Simulation summary

YScSn (I4/mmm)
functional: PBE
density of states within about 0.2 eV of the Fermi level: 1.303 states/eV per atom
shear modulus (Hill average): 37.66 GPa
Young's modulus (Hill average): 94.41 GPa
elastic constant C11: 97.35 GPa
elastic constant C12: 50.21 GPa
elastic constant C13: 33.38 GPa

Ni2AgCuAl2 (Amm2), under biaxial strain of +3.6% in the (001) plane
functional: RPBE
density of states within about 0.2 eV of the Fermi level: 0.407 states/eV per atom

Sn2Si2CGe3 (Amm2)
functional: PBE
density of states within about 0.2 eV of the Fermi level: 0.274 states/eV per atom

HfVN2 (P4/mmm)
functional: PBEsol
remark: not the ground state
density of states within about 0.2 eV of the Fermi level: 0.739 states/eV per atom
mean Fermi velocity: 3.746 10⁵ m/s
spin polarisation near the Fermi level: 45.00 %
largest spin moment on one atom: 1.095 μB